{"compound": "bare Pd(111) surface", "system": "surface Pd atom (bonded to 9 Pd, and to Si of the adsorbate; level with the adsorbate-free surface's top heavy atom) beside the adsorbed product of the step SiH4 → SiH3* + H*, coverage = 0.95/nm2", "method": "RPBE ΔSCF on r²SCAN+rVV10 geometries", "remark": "its lab check passed, but had no case like this; the product may have lower forms", "core-level Pd 3d5/2 binding energy (from the Fermi level, calibrated to one measured line) [eV]": 335.73, "core-level Pd 3d5/2 binding-energy shift (relative to the substrate's own line) [eV]": 0.64}